The Mg_C–B_C center in cubic diamond (C) (most stable configuration of each charge state) was studied in DFT-r2SCAN, where its defect relaxation volume in charge state +1 at E_F = E_VBM equals 10.9 Å^3, its relaxation volume for q = +1, E_F at the CBM equals 11.7 Å^3, its ∂E^f/∂ε_biax, (001) plane, tensile ε > 0, q = +1, E_F = VBM equals -548 meV/% and its linear coefficient of E_f(ε) for uniaxial stress in the [110] direction, ε > 0 in tension, charge state +1, ε_F at the VBM equals -270 meV/%.
One O atom captured by the Ta monovacancy in Ta2N in P-31m, trigonal (O coordinated by 5 Ta and 2 N) was studied in DFT-r2SCAN (remark: rough, from a coarse k-mesh), where its defect relaxation volume equals -1.6 Å^3.
Within DFT-PBEsol, interstitial vanadium in 4H-SiC in P6_3mc, hexagonal (in the lowest-energy configuration along its migration path) (remark: not checked against measurements) is found to have a defect relaxation volume in charge state +2 at E_F = E_VBM of 9.6 Å^3 and a relaxation volume for q = +2, E_F at the CBM of 10.0 Å^3.
Within DD-r2SCAN, F on O's site next to interstitial F in monoclinic HfO2 in P21/c (in its lowest form at each charge) (remark: not checked against measurements) is found to have a V_rel (q = 0) of 0.6 Å^3, a dE_f/dε for biaxial strain in the (001) plane, tension positive, q = 0 of 35 meV/% and a slope of defect formation energy vs. axial tensile strain, uniaxial stress in the [100] direction, q = 0 of 42 meV/%.